DFT results

With PBEsol on HSE06 geometries, we obtain for a $\mathrm{Pd_{Zr}}$ center in monoclinic ZrO$_{2}$ [No. 14] (charge +1, spin 1/2, about C1 symmetry, nucleus: Zr with 7 O at 2.04 to 2.30 Å, 4.78 Å from the atom with the most spin) (remark: hardly checked against measurements for such a metal; a lower, rearranged state exists; the isotropic part lacks core polarization) a b(⁹¹Zr) (axial hf coupling, A∥ = a + 2b) of -0.66 MHz.